{"formula": "free-standing (110) slab of polar orthorhombic (Pca21) HfO2 with 10 cation layers", "case": "bulk polarization along c, pristine surfaces", "xc": "r2SCAN+rVV10", "remark": "this method missed its lab check", "percent change in the distance between cation planes 1 and 2 with respect to the bulk (counting inward from each surface and averaging the two) [%]": -17.3, "percent change in the distance between cation planes 2 and 3 with respect to the bulk (counting inward from each surface and averaging the two) [%]": 7.5, "percent change in the distance between cation planes 3 and 4 with respect to the bulk (counting inward from each surface and averaging the two) [%]": -4.8, "percent change in the distance between cation planes 4 and 5 with respect to the bulk (counting inward from each surface and averaging the two) [%]": 1.9, "percent change in the distance between cation planes 5 and 6 with respect to the bulk (counting inward from each surface and averaging the two) [%]": -2.0}
{"formula": "zinc-blende gallium monoarsenide", "case": "substitutional Br on the As site, using elemental reference phases for the atomic chemical potentials", "xc": "rev-vdW-DF2 with HSE06 band edges", "remark": "not checked against measurements", "midgap formation energy [eV]": 1.21, "most stable charge state with the Fermi level at midgap [e]": 2}
{"formula": "OH-terminated α-cristobalite SiO2(101) bearing 4.9 single Si–OH groups per square nanometer", "case": "O atom (in C6H14O3V; bonded to V; accepting an H bond from O) of the adsorbed product of the step O-H* + VO(OiPr)3 → O-VO(OiPr)2* + iPrOH, at a coverage of 0.61/nm²", "xc": "PBEsol ΔSCF on r2SCAN+rVV10 geometries", "remark": "its lab check passed, but had no case like this; the product may have lower forms", "O 1s XPS binding energy referred to the vacuum level of the surface before adsorption and calibrated to a single measured peak [eV]": 536.95, "XPS chemical shift of O 1s from the substrate component [eV]": -0.99}
{"formula": "cubic copper", "sg": "Fm-3m", "case": "strained along the (100) plane normal, no lateral cell relaxation", "xc": "r2SCAN", "remark": "past the first instability in r2SCAN", "in-plane normal stress component parallel to [010] at the stress maximum (positive if tensile) [GPa]": 15.1, "normal stress σ acting in the plane at 90° to [010], at the highest point of the stress-strain curve (σ > 0 in tension) [GPa]": 15.1, "shortest Cu–Cu bond length at peak stress among bonds present in the unstrained crystal [angstrom]": 2.53, "length of the longest original Cu–Cu bond at the stress maximum [angstrom]": 2.97}
{"formula": "Ru(cyclo[C(C(CH3)2)CHCHC(CH3)CHCH])(chd) adsorbed on Ru(10-11)", "case": "chd: 1,3-cyclohexadiene", "xc": "r2SCAN+rVV10//rev-vdW-DF2", "remark": "the same calculation in rev-vdW-DF2 missed its lab check", "formation energy with Ru(s), CH4(g) and H2(g) as reference states [eV]": 12.72}
{"formula": "gaseous SiCl(OH)", "case": "name: chloro(hydroxo)silicon", "xc": "ωB97M-V//ωB97X-D3(BJ)", "positive-ion energy change on relaxing from the neutral's geometry [eV]": -0.68, "E(anion//anion) − E(anion//neutral) [eV]": -0.25}
{"formula": "clean TiSi2(001) with the C54 structure", "case": "reaction SiMe3(NMe2) → C5H14NSi* + H* (by C-H scission; SiMe3(NMe2) = (dimethylamino)trimethylsilane), 1.57 nm² surface unit cell, gas-phase pressure of 10 Pa", "xc": "transition-state theory on r2SCAN+rVV10", "remark": "this method missed its lab check on sticking probabilities; assumes that the H is carried off; includes a rearrangement of the surface; other bonds change too; the slab has a lower form", "log10(net TOF / s⁻¹) at 150 °C, without competing reactions": 1.2, "log10(net TOF / s⁻¹) at 250 °C, without competing reactions": 0.4, "log10(net TOF / s⁻¹) at 350 °C, without competing reactions": 0.0, "log10(net TOF / s⁻¹) at 450 °C, without competing reactions": -0.4}
{"formula": "orthorhombic lutetium copper silicide (Lu3Cu4Si4)", "sg": "Immm", "case": "crystal structure from r²SCAN, cell edges a, b, c in order of increasing length", "xc": "r2SCAN+SOC + Boltzmann transport with a constant mean free path", "remark": "the same calculation in r2SCAN missed its lab check; so anisotropic that a polycrystal's value can lie far from the mean", "apparent carrier concentration from the magnitude of the mean Hall coefficient at 295 K [×10²² cm⁻³]": 0.855, "ratio of Hall mobility to mean free path (in nm) at 295 K [cm² V⁻¹ s⁻¹]": 2.60}
{"formula": "otherwise hydrogen-saturated 2×1 silicon (001) surface", "case": "band of the antisymmetric Si-H stretch of SiH3 bonded to Ge (2 modes per cell) at the reacting site after the step SiH3CH3(g) → SiH3* + CH3* (at the two atoms of one dimer (bare Ge and bare Ge)), cell area 2.4 nm²", "xc": "r2SCAN+rVV10", "remark": "the product may have lower forms", "average interatomic distance in the bonds that stretch [angstrom]": 1.485, "bond-parallel Cartesian force constant k_∥ between the two bonded atoms [eV/Å²]": 16.7}
{"formula": "the gas-phase reaction SnCl2(NMe2)2 → SnCl(NMe2)2 + Cl", "xc": "ωB97M(2)//PBE0-D3(BJ)", "enthalpy of bond dissociation at 298 K [kJ/mol]": 364.0}
{"formula": "O interstitial near the interfaces of HfO2 on SiO2 on Si(110)", "case": "0.7 Å into the amorphous SiO2 from interface 3, the second interface of SiO2 with HfO2, bonded to 1 Hf + 1 O at charge 0, bonded to 3 Hf at charge -2", "xc": "HSE06", "remark": "one site in one model; one charge is only metastable; a lower state of another sort isn't counted; this method missed its lab check; includes rebonding", "ΔQ between the relaxed geometries of charge states 0 and -1 [amu^½ Å]": 6.2}
{"formula": "rutile-phase TiO2 doped substitutionally with 1 In in place of Ti and interstitially with 1 H per 8 formula units", "case": "space group P1, lowest-energy configuration sampled, fully relaxed at zero pressure, a ≤ b in the parent rutile frame", "xc": "PBEsol", "remark": "not checked against measurements; undoped rutile TiO2 comes out much too soft; includes local shifts around the defects", "mean Ti polar displacement ⟨u_a⟩ [angstrom]": 0.071, "mean polar displacement Δ_Ti along b [angstrom]": 0.019, "average polar shift of Ti in the c direction [angstrom]": 0.014, "ionic polarisation using formal charges [μC cm⁻²]": 12.8}
{"formula": "Pd(110) slab, initially bare, with Cl surface coverage of 9.3 atoms per square nanometre", "case": "reaction HCl(g) → Cl(surface) + 1/2 H2(g), 0.86 nm² surface cell", "xc": "RPBE//r2SCAN+rVV10", "remark": "r2SCAN+rVV10 missed its lab check; a rebuilt layer, which a real surface needn't reach; its electronic state is in doubt; r2SCAN+rVV10's magnetism here may be an artefact", "average ΔE of reaction over the coverage range from zero to the present coverage [eV]": -0.10}
{"formula": "wurtzite Ga0.75Sc0.25N with Al on 33.3% of the cation sites", "case": "stress-free, one quasi-random Ga20Al16Sc12N48 cell, uniform polarization reversal through the layered hexagonal structure", "xc": "PBEsol", "spontaneous polarization P_s (half the switched charge along c) [μC cm⁻²]": 119.7}
{"formula": "tetragonal GeSi3", "sg": "P-4m2", "case": "N-on-Ge substitution (NGe), atomically ordered alloy", "xc": "HSE06", "d_min(N–Si), q = -1 [angstrom]": 1.83, "off-centre displacement of the N atom at charge -1 [angstrom]": 0.80}
{"formula": "a-In–Ga–Zn–O with cation ratio In:Ga:Zn = 5:1:3", "case": "In atom (bonded to 5 O; 2.95 Å from the defect) at an O vacancy (charge 0; the missing O was bonded to 3 In; nearest metals In at 2.0 Å, Zn at 2.2 Å, In at 2.4 Å, In at 2.5 Å and In at 2.9 Å)", "xc": "LAK on r2SCAN geometries", "remark": "such values missed their lab check, which had only other elements; a learned potential made the glass; the structure isn't a minimum in HSE06; it may ionize in a larger cell", "QCC C_Q for In-115 [MHz]": 245}